| compound | space group | method | remark | highest Γ-point phonon frequency [cm^-1] |
|---|---|---|---|---|
| Mn2Fe3 | C2/m | PET-OMat-S (machine-learned potential) | without LO-TO splitting | 300 |
| orthorhombic Ga₄AlAs₅ | Imm2 | MACE-MPA-0 (machine-learned potential) | without LO-TO splitting | 332 |
| cubic VWMoRu | F-43m | SevenNet-l3i5 (machine-learned potential) | without LO-TO splitting | 166 |
| tetragonal Ti₂NbC₂N | I4mm | PET-OMat-S (machine-learned potential) | without LO-TO splitting | 643 |
| orthorhombic HgZn₄S₄Se | Imm2 | PET-OMat-S (machine-learned potential) | without LO-TO splitting | 304 |
| triclinic Pt₄Cu₅Ge | P-1 | PET-OMat-S (machine-learned potential) | without LO-TO splitting | 218 |
| La2YSc | R3m | DFT (PBEsol) | without LO-TO splitting | 144 |
| MgNbCo2 | P4/mmm | DFT (PBEsol) | without LO-TO splitting | 315 |
| monoclinic HfW₃C₄ | C2/m | DFT (PBEsol) | without LO-TO splitting | 722 |
| orthorhombic CsRbPdSe₂ | Imm2 | PET-OMAD-S (machine-learned potential) | without LO-TO splitting | 231 |
| orthorhombic Ti₆WAl₅ | Cmmm | SevenNet-0 (machine-learned potential) | without LO-TO splitting | 253 |
| BaAu2Sn | R-3m | DFT (PBEsol) | without LO-TO splitting | 138 |
| cubic LiTaRuSi | F-43m | SevenNet-0 (machine-learned potential) | without LO-TO splitting | 413 |
| hexagonal TiV₂ | P6₃/mmc | PET-OMAD-S (machine-learned potential) | without LO-TO splitting | 341 |
| CoNi2Al4 | R-3m | DFT (PBEsol) | without LO-TO splitting | 372 |
| CoNi3Al3 | Imm2 | MACE-MPA-0 (machine-learned potential) | without LO-TO splitting | 347 |